Formula  Space group  System  Functional  Remark  Result
W2Mo  -  (001) film, about 14 Å thick  DFT (LDA)  -  density of states within about 0.2 eV of the Fermi energy 0.788 states/eV per atom
MnFe  P4/mmm  (101) slab, 7.9 Å slab  DFT-PBEsol  doubtful  density of states within about 0.2 eV of the Fermi energy 1.376 states/eV per atom
3R-NbS$_2$  -  two-dimensional crystal, 2 monolayers  r²SCAN+D3(BJ)  -  WF 6.27 eV
MoGe2  Pnma  -  MACE-MPA-0 (machine-learned potential)  -  formation energy -0.13 eV/atom